First-principles data

crystal & space group & functional & magnetic moment per atom [μB per atom] \\
\hline
Cs2AuCl4 & Cmmm, No. 65 & HSEsol & 0.00 \\
PbGeBr6 & R-3, No. 148 & rev-vdW-DF2 & 0.00 \\
YOsB2 & Pnma, No. 62 & DFT-PBE & 0.00 \\
MnTaO2F4 & P1, No. 1 & r2SCAN+U & 0.00 \\